| Formula | Symmetry | System | Method | Result |
|---|---|---|---|---|
| CdAg3 | #58 | +1% biaxial strain in (100), no Poisson relaxation | PW91 | average DOS within approximately ±0.2 eV of the Fermi level 0.276 states/eV per atom |
| Co3Rh | #65 | - | DFT (r2SCAN) | average DOS within approximately ±0.2 eV of the Fermi level 0.833 states/eV per atom; average v_F 3.773 10⁵ m/s; spin polarisation of the electronic states near the Fermi level -59.07 %; maximum local spin moment 2.018 μ_B |
| WMo | Ama2 | +1.2% biaxial strain in the (010) plane | DFT (PBEsol) | average DOS within approximately ±0.2 eV of the Fermi level 0.512 states/eV per atom; energy relative to the unstrained structure 6.181 meV atom⁻¹; average in-plane stress (tensile positive) 5.345 GPa |
| Re3B | #63 | -1.5% biaxial strain in (001), no Poisson relaxation | DFT (r2SCAN) | average DOS within approximately ±0.2 eV of the Fermi level 0.533 states/eV per atom; energy relative to the unstrained structure 16.55 meV atom⁻¹; average in-plane stress (tensile positive) -14.61 GPa |
| SnGaN2 | #166 | at 7.5 gigapascals | WC | average DOS within approximately ±0.2 eV of the Fermi level 0.214 states/eV per atom; average v_F 8.617 10⁵ m/s |
| fcc platinum | - | biaxial ε_∥ = +0.8%, (001) plane | DFT (PBE) | average DOS within approximately ±0.2 eV of the Fermi level 1.775 states/eV per atom; average v_F 4.319 10⁵ m/s; energy relative to the unstrained structure 1.602 meV atom⁻¹; average in-plane stress (tensile positive) 1.878 GPa |
| rock-salt GeC | Fm-3m | - | DFT (PBE) | average DOS within approximately ±0.2 eV of the Fermi level 0.449 states/eV per atom; average v_F 7.013 10⁵ m/s; G_VRH 94.02 GPa; Young's modulus (Voigt–Reuss–Hill average) 233.9 GPa; elastic stiffness constant C11 245.6 GPa; elastic stiffness constant C12 105.8 GPa |
| CrCuKN2 | #115 | - | DFT (PBEsol) | average DOS within approximately ±0.2 eV of the Fermi level 0.358 states/eV per atom; spin polarisation of the electronic states near the Fermi level 56.01 %; maximum local spin moment 1.944 μ_B |
| MnP-type chromium(III) phosphide | #62 | +1.5% biaxial strain in (001), no Poisson relaxation | DFT (LDA) | average DOS within approximately ±0.2 eV of the Fermi level 0.833 states/eV per atom; energy relative to the unstrained structure 8.210 meV atom⁻¹; average in-plane stress (tensile positive) 7.238 GPa |
| Sc2IrLi | #225 | - | DFT (PBEsol) | average DOS within approximately ±0.2 eV of the Fermi level 0.622 states/eV per atom; average v_F 4.036 10⁵ m/s |
| Sn5C3Ge2 | #156 | - | DFT (PBEsol) | average DOS within approximately ±0.2 eV of the Fermi level 0.251 states/eV per atom |
| W6TaTi | #47 | biaxial ε_∥ = +1.6%, (001) plane | SCAN | average DOS within approximately ±0.2 eV of the Fermi level 0.512 states/eV per atom |